First-principles data

1. monoclinic Mn2NiO16PtS4 (C2/m): HSE06 hybrid DFT (remark: doubtful: it includes the strain energy of another functional's geometry) energy of mixing from MnNiS2O8 and MnPtS2O8 in the P-3m1 structure 7.276 meV/atom